amorphous Ga2O3, O atom (bonded to 3 Ga; to 2 Ga without the defect; 3.09 Å from the defect) at interstitial H (charge -1; as a hydroxyl; nearest metals Ga at 2.4 Å, Ga at 2.5 Å, Ga at 2.8 Å, Ga at 3.0 Å and Ga at 3.0 Å)
functional: r2SCAN
remark: such values missed their lab check; a learned potential made the glass; metals trap two of the electrons; includes a lasting rearrangement of the glass
quadrupole coupling C_Q of ¹⁷O: 6.37 MHz
field-gradient asymmetry η: 0.11